DFT results

Formula; Symmetry; Case; observed; Method; Remark; Surface energy [J/m²]
B1 lithium chloride(110); -; film thickness 14.3 Å; -; TPSS; doubtful: it includes the strain energy of another functional's geometry; 0.3
BiSb3SeTe5(010); Cm; film thickness 4.3 Å; -; GGA-PBE; -; 0.1
Hf2Au; I4/mmm; (001) surface, 17.6 Å film; -; PET-OMat-S (machine-learned potential); -; 2.3
actinium dihydride (AcH2); Fm-3m; (111)-oriented surface, film thickness 13.5 Å; -; r2SCAN+rVV10; doubtful: it includes the strain energy of another functional's geometry; 0.8
gold (Au); I4/mmm; (001)-oriented surface, film thickness 7.2 Å; Au (fcc, Fm-3m): mean surface energy = 1.4 J/m²; GGA-PBE; doubtful: it includes the strain energy of another functional's geometry; 1.0
ordered Hf0.5Ti0.5O2(100); C2/m; film thickness 10.2 Å; -; GGA-PBE; -; 0.9
MgLa6In; Cm; (010) surface, 5.6 Å film; -; PET-OMAD-S (machine-learned potential); -; 0.7
TaTiRu2(110); P4/mmm; film thickness 8.8 Å; -; PET-OMAD-S (machine-learned potential); -; 2.4
IGZO (InGaZnO4); R3m; (11-20)-oriented surface, film thickness 5.0 Å; -; PBE+D3(BJ); doubtful: it includes the strain energy of another functional's geometry; 1.4
rock-salt zirconium nitride(110); Fm-3m; film thickness 4.8 Å; -; GGA-PBEsol; -; 3.0
HfTiSi4; Amm2; (010) surface, 5.4 Å film; -; GGA-PBEsol; doubtful: it includes the strain energy of another functional's geometry; 2.3
YTaC2(10-10); R-3m; film thickness 5.6 Å; -; r²SCAN; -; 3.1
ε-TiH2; I4/mmm; (101) surface, 7.6 Å film; -; LDA (VWN); doubtful: it includes the strain energy of another functional's geometry; 1.7
Sc3GaN4; I4/mmm; (100) surface, 9.0 Å film; -; PET-OMat-S (machine-learned potential); -; 1.0
beta-nickel diarsenide(010); -; film thickness 11.5 Å; -; GGA-PBE; -; 1.0
Cu3Al(010); P21/m; film thickness 6.7 Å; -; EAM (force field); -; 1.5
L12 Mg3Sn(111); -; film thickness 12.8 Å; -; GGA-PBEsol; -; 0.6
θ-Al2Cu(100); I4/mcm; film thickness 9.0 Å; -; r²SCAN; -; 1.5
germanium carbide (GeC); R-3m; (11-20)-oriented surface, film thickness 13.0 Å; -; PET-OMat-S (machine-learned potential); -; 1.5
NbWO4(100); I-4m2; film thickness 8.0 Å; -; GGA-PBE; -; 1.2
ZrMoSi(110); Fmmm; film thickness 6.6 Å; -; GGA-PBE; -; 2.2
tungsten mononitride (WN); P63/mmc; (10-10)-oriented surface, film thickness 7.3 Å; -; PET-OMat-S (machine-learned potential); -; 2.1
CuAu2(001); C2/c; film thickness 11.4 Å; -; GGA-PBEsol; -; 1.1
orthorhombic nickel germanide(100); -; film thickness 5.3 Å; -; GGA-PBEsol; -; 1.9